{"formula": "hydroxylated monoclinic HfO2(-111) surface carrying 2.3 terminal and 2.3 bridging OH per nm², modified by Br substitution of OH at 3.1 per nm²", "case": "recoil ejection of Br from the surface, single recoil event of 6.028 eV, Br knocked outward at 0° to the surface normal, starting 0.29 Å below the highest atom, 2 Br-Hf bonds to the substrate, 1.31 nm² supercell at 0 K", "xc": "r²SCAN molecular dynamics", "kinetic energy of the Br along the normal (at 14.8 fs) [eV]": 5.32, "kinetic energy of the Br along the normal (at 28.3 fs) [eV]": 4.37, "kinetic energy of the Br along the normal (at 44.8 fs) [eV]": 3.45, "kinetic energy of the Br along the normal (at 62.8 fs) [eV]": 2.74, "kinetic energy of the Br along the normal (at 83.8 fs) [eV]": 2.18, "kinetic energy of the Br along the normal (at 106.3 fs) [eV]": 1.79}
{"formula": "reaction Ru(cod)(CO)3* → Ru(cyclo[CCH2CH2CHCHCH2CH2CH])(CO)3* + H* on Ru(0001) precovered with 7.5 NH per nm²", "case": "1.59 nm² cell, cod: 1,5-cyclooctadiene", "xc": "harmonic transition-state theory on rev-vdW-DF2", "remark": "this method missed its lab check on clean surfaces' barriers; the layer has a lower arrangement that the search missed; the barrier may be too high, as the path starts above the reactants' lowest state; the saddle has no imaginary mode on a rigid slab; may be too fast, as any rise to the separated fragments isn't counted", "log10 of the reaction probability per collision from the gas (300 °C, if the layer doesn't block it)": 0.0}
{"formula": "amorphous In-Zn mixed oxide with a molar In-to-Zn ratio of 1:1", "case": "O atom (neighbours Zn at 1.96 Å (which has 4 O), In at 2.11 Å (5 O), In at 2.17 Å (4 O), In at 2.37 Å (6 O); 2.52 Å from the defect) at an O vacancy (charge +2; the missing O was bonded to 4 In; nearest metals In at 2.2 Å, In at 2.3 Å, In at 2.4 Å, In at 2.8 Å and Zn at 3.2 Å), 1 eV smearing, energy calibration from the experimental ZnO peak position", "xc": "LAK with a full core hole on r²SCAN geometries", "remark": "such values missed their lab check; a learned potential made the glass", "onset of the O K-edge absorption (where the cross-section reaches 0.25 Mb) [eV]": 531.47, "centroid of the O K-edge absorption (over 528 to 548 eV) [eV]": 537.87, "peak energy of the O K-edge absorption (1st of 3 peaks) [eV]": 534.1, "peak energy of the O K-edge absorption (2nd of 3 peaks) [eV]": 536.2, "peak energy of the O K-edge absorption (3rd of 3 peaks) [eV]": 540.6}
{"formula": "zinc blende AlN with Li on 2.08% of the cation sites and Ti on 4.17% of the cation sites", "case": "stress-free, one quasi-random Al45Ti2LiN48 cell", "xc": "HSE06 on r²SCAN+rVV10 geometries", "remark": "not checked against measurements", "highest filled level relative to the wurtzite phase's (aligned at the anions) [eV]": 0.07, "lowest empty level relative to the wurtzite phase's (aligned at the anions) [eV]": -0.92}
{"formula": "reaction Ni(CH2CHCH2)(Cp)* → Ni(Cp)* + CH2CHCH2* on Al/Ni-terminated NiAl(110) precovered with 10.7 H per nm²", "case": "supercell area of 0.94 nm²", "xc": "RPBE//rev-vdW-DF2", "remark": "DFT didn't follow the whole path; the reactant is unbound in this method, so this means little", "activation barrier from the adsorbed reactant [eV]": 1.04}
{"formula": "gaseous BCl", "case": "name: boron monochloride", "xc": "binary-encounter-Bethe (BEB) theory on G0W0 levels//ωB97X-D3(BJ)", "remark": "not checked against measurements", "electron-impact ionization rate coefficient (Maxwellian electrons, kT = 2 eV) [m³/s]": 1.4e-16, "electron-impact ionization rate coefficient (Maxwellian electrons, kT = 3 eV) [m³/s]": 1.1e-15, "electron-impact ionization rate coefficient (Maxwellian electrons, kT = 5 eV) [m³/s]": 7.4e-15, "electron-impact ionization rate coefficient (Maxwellian electrons, kT = 10 eV) [m³/s]": 3.8e-14}
{"formula": "HCl-modified H:Si(100)-(2×1) (5.1 added HCl/nm², originally one H per dimer atom)", "case": "recoil ejection of Cl from the surface, kick along the outward normal to the Cl atom, which has 1 Cl-Si bond to the surface and is outermost, 1.18 nm² cell at 0 K, one trajectory after a recoil of 4.585 eV, the departing fragment being the kicked atoms with any ligands that hung on them, less any that have broken away", "xc": "r²SCAN molecular dynamics", "rise of the departing fragment (at 297.62 fs) [Å]": 3.52, "rise of the departing fragment (at 471.42 fs) [Å]": 4.00}
{"formula": "the reaction Si2H6* → 2 SiH3* on Si-terminated NbSi2(10-12) precovered with 3.9 N(CH3)2 per nm²", "case": "1.53 nm² cell", "xc": "rev-vdW-DF2", "remark": "the layer rearranges into a higher form than its reference, and a lower one may exist; an earlier saddle may be higher", "Si-Si distance in the transition state (breaking bond) [Å]": 3.36, "magnitude of the transition state's imaginary frequency (rigid slab) [cm-1]": 77, "net Bader charge on the adsorbate in the transition state [e]": -0.82, "zero-point correction to the forward barrier [eV]": 0.00}
{"formula": "N-on-O substitution near the SiO2/polar Al0.25Ga0.75N interfaces", "case": "5.5 Å into the amorphous SiO2 from interface 2, the N face, (000-1), of Al0.25Ga0.75N against SiO2, at a site bonded to 2 Si, Fermi level at the VBM of Al0.25Ga0.75N, against N2 molecules and O2 molecules", "xc": "DFT-r2SCAN", "remark": "one site in one model; not converged with the cell's size; not checked against measurements", "formation energy (charge +2) [eV]": 2.96}
{"formula": "Si3N4 (amorphous, surface NH2: 4.3 nm⁻², surface NH: 4.3 nm⁻²)", "case": "etch step (*N)3Si(OH) + H2O(g) → (*N)2Si(OH)2 + *NH (H2O breaking the Si-N back bond), at the Si atom initially bonded to one O (1.65 Å) and three N (1.74, 1.75, 1.77 Å), 1.77 Å bond cleaved, 1.16 nm² surface cell", "xc": "r²SCAN+rVV10", "remark": "its edge-sharing tetrahedra may be unusually reactive; one patch of a glass that a learned potential made; one site of one small amorphous model; the surface is metastable, as it has a lower form", "length of the new Si-O bond in the product [Å]": 1.63, "length of the new N-H bond in the product [Å]": 1.01}
{"formula": "copper (Cu)", "sg": "Fm-3m", "case": "adsorbed B* on the (100) facet, unreconstructed vicinal (9 -1 1), [011] step edges, 11.4 Å wide terraces, linear coverage of one B per 7.6 Å of step, step site with 2 foot Cu and 2 terrace Cu neighbours", "xc": "DFT-PBEsol", "height above the unrelaxed step edge [Å]": -1.02, "offset from the unrelaxed step edge towards the lower terrace [Å]": 2.41, "shortest B-Cu distance [Å]": 1.95}
{"formula": "non-crystalline In2O3", "case": "H atom (of a hydroxyl; nearest O at 0.995 and 1.67 Å; its O has In at 2.17 Å (which has 5 O), In at 2.33 Å (6 O), In at 2.43 Å (5 O)) at interstitial H (charge -1; as a hydroxyl; nearest metals In at 2.5 Å, In at 2.6 Å, In at 2.8 Å, In at 2.8 Å and In at 3.0 Å)", "xc": "LAK on r²SCAN geometries", "remark": "such values missed their lab check, which had only other elements; a learned potential made the glass; it may ionize in a larger cell; metals trap two of the electrons, and in HSE06 such forms are almost never as stable as charge +1; includes a lasting rearrangement of the glass", "quadrupole coupling C_Q of ²H [MHz]": 0.202, "field-gradient asymmetry η": 0.03}
{"formula": "the reaction H2O2* → 2 OH* on Mo(110) precovered with 8.9 Cl per nm²", "case": "1.12 nm² cell", "xc": "harmonic transition-state theory on rev-vdW-DF2", "remark": "this method missed its lab check on clean surfaces' barriers; an adsorbed state may be short-lived; only a state on top of the layer, and a chemisorbed one may have been missed; the barrier may be too high, as the path starts above the reactants' lowest state; the layer rearranges into a higher form than its reference, and a lower one may exist; the saddle is mainly another motion than the bond's breaking", "log10 of the forward rate constant in s⁻¹ (200 °C)": 1.4, "log10 of the forward rate constant in s⁻¹ (300 °C)": 3.1, "log10 of the forward rate constant in s⁻¹ (400 °C)": 4.3}
{"formula": "clean α-quartz SiO2(0001) terminated with Si–O–Si bridges", "case": "reaction SiH(NMe2)3 → SiH(NMe2)2* + NMe2* (dissociative adsorption), cell area 1.44 nm²", "xc": "HSE06-D3(BJ)//r²SCAN+rVV10", "remark": "another bond may react more easily; may be largely strain; one edge is a state of the slab's back", "computed gap of the thin slab with its surface states (with the products adsorbed) [eV]": 4.43}
{"formula": "amorphous In-Ga-Zn oxide (In:Ga:Zn = 3:1:1)", "case": "In atom (with a share of the trapped electrons; neighbours O at 2.17, 2.28, 2.36, 2.36 and 2.37 Å; nearest metal In at 2.85 Å; 2.47 Å from the defect) at interstitial H (charge -1; as a hydroxyl; nearest metals Zn at 2.3 Å, In at 2.5 Å, Zn at 2.5 Å, In at 2.7 Å and In at 3.0 Å)", "xc": "DFT-r2SCAN", "remark": "a learned potential made the glass; metals trap two of the electrons, and in HSE06 such forms are almost never as stable as charge +1", "gain of s electrons in the atom's sphere (relative to the same atom without the defect)": 0.08}
{"formula": "amorphous Ga-Zn mixed oxide with a molar Ga-to-Zn ratio of 1:2", "case": "Ga atom (bonded to 4 O; 3.65 Å from the defect) at an O vacancy holding one H (charge +1; as H on metal; the missing O was bonded to 1 Ga and 3 Zn; nearest metals Ga at 1.8 Å, Zn at 2.3 Å, Zn at 2.4 Å, Zn at 2.5 Å and Zn at 3.6 Å)", "xc": "DFT-r2SCAN", "remark": "not checked against measurements; a learned potential made the glass; without the cell's charged background, about 0.2 eV higher per unit of positive charge; with the core hole its sign may differ", "initial-state Ga 1s binding-energy shift (relative to its element's mean in the defect-free film) [eV]": -0.15, "initial-state Ga 1s binding-energy shift (relative to the same atom without the defect) [eV]": -0.14}
{"formula": "zinc blende gallium phosphide", "sg": "F-43m", "case": "Ga_P, charge -1, spin 1/2, about Cs symmetry, nucleus: Ga with 4 Ga at 2.35 to 2.52 Å, part of the defect and with the most spin", "xc": "DD-PBE0 on HSE06 geometries", "remark": "the isotropic part lacks core polarization", "isotropic ⁶⁹Ga hyperfine coupling a [MHz]": -48.2, "axial ⁶⁹Ga hyperfine coupling b (A∥ = a + 2b) [MHz]": 81.5}
{"formula": "Ge-O bond-breaking step in wet etching of GeO2 (modeled by the Ge(OH)3-OGe(OH)3 cluster) by liquid water", "case": "+4 explicit H2O, pure H2O, associative", "xc": "ωB97M-V/SMD//B3LYP-D4", "remark": "this method missed its lab check; in ωB97M-V/SMD it lies below a neighboring minimum, so is no barrier from that side", "Gibbs energy of the first transition state relative to the separated reactants (Ge-O forms, 25 °C) [kJ/mol]": 20.6, "Gibbs energy of the second transition state relative to the separated reactants (H transfer, 25 °C) [kJ/mol]": 40.2, "Gibbs energy of the third transition state relative to the separated reactants (H transfer, 25 °C) [kJ/mol]": 40.7, "Gibbs energy of the fourth transition state relative to the separated reactants (Ge-O breaks, 25 °C) [kJ/mol]": 25.8}
{"formula": "cation-anion co-doped m-ZrO2 (P21/c), La on 6.25% of cation sites, Cl on 3.12% of anion sites", "case": "fully relaxed Zr30La2O62Cl2 supercell, one special quasi-random structure", "xc": "HSE06 on r²SCAN+rVV10 geometries", "remark": "not checked against measurements", "energy relative to the polar Pca21 phase [meV per formula unit]": -53.7}
{"formula": "oxidation by H2O2 in the presence of F⁻ in water of the Si-C bond of SiF3-CH2SiH3, a molecular model of SiC or SiCO", "case": "3 extra explicit H2O, preassociated etchant at 1 mol/L, multistep oxidation", "xc": "LC-ωPBE-D3(BJ)/SMD//B3LYP-D4", "remark": "this method missed its lab check; the change with temperature is unreliable", "log10 of the Eyring rate per bond in s⁻¹ (80 °C, 1 mol/L of preassociated etchant)": -8.1}
{"formula": "gas-phase protolysis TaH3Cp2 + CH3C(O)OH → TaH2(CH3C(O)O)Cp2 + H2", "xc": "ωB97X-D3(BJ)", "reaction entropy at 298 K and 1 bar [J/(mol K)]": -57.2, "zero-point contribution to the reaction enthalpy [kJ/mol]": -17.5}
{"formula": "2×1-reconstructed Si0.5Ge0.5(100) surface, one Cl per dimer atom", "case": "etch step Cl(g) → Cl (on its neighbour Si), with none of the surface's bonds parted (the first reaction of Cl• near the Ge-Si back bond of (*Si)2(*SiCl)GeCl), near the site: one Si atom starts bonded to Si at 2.35, Ge at 2.38, Ge at 2.40, Ge at 2.40 Å, 1.22 nm² cell", "xc": "rev-vdW-DF2//r²SCAN+rVV10", "remark": "r2SCAN+rVV10 missed its lab check on barriers; another bond may react more easily; its electronic state is in doubt; one random arrangement of the alloy; semilocal DFT tends to lower or remove radicals' barriers; the etchant has already bound at the start; the saddle may be that of another motion", "activation barrier (from the start of the path) [eV]": -0.01}
{"formula": "gaseous Hf(C2H5)(CH3O)3", "xc": "ωB97X-D3(BJ)", "dipole moment [D]": 1.83}
{"formula": "Sn on W's site beside an adatom of H in free-standing monolayer 2H-WS2", "xc": "rev-vdW-DF2", "remark": "the same atoms are lower as another defect; such values missed their lab check", "transition level above valence band (+1/0) [eV]": 0.06, "transition level below conduction band (+1/0) [eV]": 1.81, "transition level relative to the vacuum level (+1/0) [eV]": -5.87, "transition level above valence band (0/-1) [eV]": 0.96, "transition level below conduction band (0/-1) [eV]": 0.91, "transition level relative to the vacuum level (0/-1) [eV]": -4.97}
{"formula": "(111)-oriented polar orthorhombic Hf0.5Zr0.5O2 (space group Pca2_1) between short-circuited (0001)-oriented ruthenium electrodes", "case": "6 cation planes thick, ordered alloy, hcp Ru strained to fit the film, abrupt single-domain model, polarization counted from cubic fluorite, with V in place of all the outermost cations and 1/2 O added for each outermost cation at its top interface, polarized away from the top interface", "xc": "HSE06 band edges on the r²SCAN+rVV10 line-up", "remark": "this method missed its lab check; sensitive to spin", "electron barrier (interface that the polarization points away from) [eV]": 2.47, "electron barrier (interface that the polarization points toward) [eV]": 2.50, "hole barrier (interface that the polarization points away from) [eV]": 3.22, "hole barrier (interface that the polarization points toward) [eV]": 3.20}
{"formula": "amorphous In-Ga mixed oxide with a molar In-to-Ga ratio of 1:5", "case": "Ga atom (with a share of the trapped electrons; neighbours O at 1.91, 1.92 and 1.96 Å; nearest metal Ga at 2.48 Å; 1.51 Å from the defect) at an O vacancy (charge 0; the missing O was bonded to 3 Ga; nearest metals Ga at 1.5 Å, Ga at 1.5 Å, Ga at 3.4 Å, Ga at 3.7 Å and Ga at 3.7 Å)", "xc": "LAK on r²SCAN geometries", "remark": "such values missed their lab check; a learned potential made the glass; includes a lasting rearrangement of the glass", "quadrupole coupling C_Q of ⁷¹Ga [MHz]": -30.2, "field-gradient asymmetry η": 0.37}
{"formula": "bare (10-10) face of GaN", "case": "surface Ga atom (bonded to 3 N, and to O of the adsorbate; level with the adsorbate-free surface's top heavy atom) beside intact adsorbed N2O, adsorption density 1.01 nm⁻²", "xc": "r²SCAN+rVV10", "shortest bond length Ga-N [Å]": 1.92, "longest bond length Ga-N [Å]": 1.94, "bond length Ga-O (to the adsorbate) [Å]": 1.87}
{"formula": "rhombohedral perovskite lanthanum aluminate", "case": "Sr_La–F_O center, charge 0, atom: F with 2 Al at 2.01 to 2.02 Å, 1 Sr at 2.54 Å and 3 La at 2.75 to 2.91 Å, part of the defect", "xc": "HSE06 ΔSCF on r²SCAN geometries", "remark": "such values missed their lab check, which had only other elements", "core-level F 1s binding-energy shift (relative to F on O's site at charge +1) [eV]": -0.24}
{"formula": "H-covered Si(001)-2×1, strained by −1.5% in its plane", "case": "neutral In atom on Si's site, 2.29 nm² cell", "xc": "rev-vdW-DF2//r²SCAN+rVV10", "remark": "r2SCAN+rVV10 missed its lab check", "segregation energy from the ninth atomic layer to the sixth atomic layer (negative if favourable) [eV]": -0.02, "segregation energy from the ninth atomic layer to the top atomic layer, with that site's H gone to the gas as ½ H2 (negative if favourable) [eV]": -0.60}
{"formula": "alpha-Al2O3", "sg": "R-3c", "case": "N on O's site next to Si on Al's site, charge +1, spin 1/2, about C1 symmetry, nucleus: Al with 5 O at 1.82 to 1.99 Å and 1 N at 2.16 Å, 2.16 Å from the atom with the most spin", "xc": "DFT-HSE06", "quadrupole coupling eQVzz/h of ²⁷Al [MHz]": 3.96, "field-gradient asymmetry η": 0.47, "net spin on the atom (in its Voronoi cell) [electrons]": 0.015, "net p spin on the atom (in its PAW sphere) [electrons]": 0.004, "net d spin on the atom (in its PAW sphere) [electrons]": 0.004}
{"formula": "reaction of adsorbed Al(CH3)2BrCl with adsorbed ZrBr3 to adsorbed Zr(CH3)Br3 and adsorbed Al(CH3)BrCl on Al-terminated D0₂₃-ZrAl3(110)", "xc": "r²SCAN+rVV10//rev-vdW-DF2", "remark": "this method puts whole depositions too far uphill", "reaction energy (each species adsorbed separately) [eV]": -1.04}
{"formula": "the aqueous cleavage of the Si-O bond of Si(OH)3-OGe(OH)3 (a cluster model of SiGe's oxide) by HF with H3PO4", "case": "3 further explicit waters, etchant at 1 mol/L, its parts already together, associative path", "xc": "PBE0-D3(BJ)/SMD//B3LYP-D4", "remark": "this method missed its lab check; the change with temperature is unreliable", "log10 of the Eyring rate per bond in s⁻¹ (80 °C, 1 mol/L of preassociated etchant)": 2.9, "log10 of the Eyring rate per bond in s⁻¹ (160 °C, 1 mol/L of preassociated etchant)": 2.3}